Computed values

VGaF6 (R-3) by PBEsol+U+SOC -> largest spin moment on one atom 1.885 μB, largest orbital moment on one atom, in size 0.046 μB
NaFeO6Cl (#149) by LDA+U -> largest spin moment on one atom 1.935 μB